DFT results

Calculations on Co8Si (I4/mmm, tetragonal) with optPBE-vdW yield a magnetization M of 1.23 Bohr magnetons per atom. With r²SCAN, we obtain for the (100) surface of Rh8Co (I4/mmm) (8.0 Å film) (remark: not the ground state; doubtful) a magnetization M of 0.44 Bohr magnetons per atom. With optPBE-vdW, we obtain for IrNi4 (I4/m) a magnetization M of 0.19 Bohr magnetons per atom. Calculations on Zr6FeNi (Fmmm, orthorhombic) with r²SCAN yield a magnetization M of 0.16 Bohr magnetons per atom. Calculations on the (110) surface of ScCo (Pm-3m) (10.9 Å film) with PBEsol yield a magnetization M of 0.00 Bohr magnetons per atom. With r²SCAN, we obtain for the FePd3Au(001) surface (C2/c, monoclinic) (film thickness 6.7 Å) a magnetization M of 0.85 Bohr magnetons per atom. Calculations on the orthorhombic GdAlO3(100) surface (film thickness 10.6 Å) with HSE06 yield a magnetization M of 1.40 Bohr magnetons per atom. With HSEsol, we obtain for the CrMnAl2(110) surface (P4mm, tetragonal) (film thickness 4.1 Å) a magnetization M of 2.01 Bohr magnetons per atom. With HSE06, we obtain for the (100) surface of MnFe2Ni (I4/mmm) (6.9 Å film) a magnetization M of 2.66 Bohr magnetons per atom. Calculations on Sr2FeO3 (Immm, orthorhombic) with HSE06 yield a magnetization M of 0.67 Bohr magnetons per atom. Calculations on the (110) surface of Cr2Rh3Zn (P4/mmm) (4.2 Å film) with PBEsol yield a magnetization M of 0.71 Bohr magnetons per atom. With r²SCAN, we obtain for Ni3RuCo4Si3Ge (Pm, monoclinic) a magnetization M of 0.37 Bohr magnetons per atom. With r2SCAN+D3(BJ), we obtain for the TiNbO4(100) surface (Pmma, orthorhombic) (film thickness 3.9 Å) a magnetization M of 0.17 Bohr magnetons per atom. Calculations on MnFeAu4Zn2 (P4/mmm, tetragonal) with BEEF-vdW yield a magnetization M of 0.84 Bohr magnetons per atom. Calculations on the Mn2Au3Al(110) surface (P4mm, tetragonal) (film thickness 4.8 Å) with optB88-vdW yield a magnetization M of 1.41 Bohr magnetons per atom. With PBEsol, we obtain for the CoPt3(110) surface (Pmmm, orthorhombic) (film thickness 8.8 Å) a magnetization M of 0.73 Bohr magnetons per atom. With GAM, we obtain for hexagonal Gd2O2S (P-3m1) a magnetization M of 2.80 Bohr magnetons per atom. With rVV10, we obtain for TiMn2S6 (C2/m, monoclinic) a magnetization M of 0.65 Bohr magnetons per atom. With r2SCAN+SOC, we obtain for HoCuAs2 (P4/nmm, tetragonal) a magnetization M of 0.96 Bohr magnetons per atom. Calculations on the (0001) surface of VPd3 (P63/mmc) (4.4 Å film) with MVS yield a magnetization M of 0.53 Bohr magnetons per atom. Calculations on the UIr2Ge2(100) surface (P4/nmm, tetragonal) (film thickness 6.2 Å) with r²SCAN (remark: not the ground state) yield a magnetization M of 0.41 Bohr magnetons per atom. With PBEsol, we obtain for the CoSi(100) surface (Pnma, orthorhombic) (film thickness 5.3 Å) a magnetization M of 0.41 Bohr magnetons per atom. With WC, we obtain for the FeF2(110) surface (C2/m, monoclinic) (film thickness 6.5 Å) (remark: not the ground state) a magnetization M of 1.33 Bohr magnetons per atom. With PBEsol, we obtain for the CoNi2(001) surface (I4_1/amd, tetragonal) (film thickness 5.2 Å) a magnetization M of 1.06 Bohr magnetons per atom.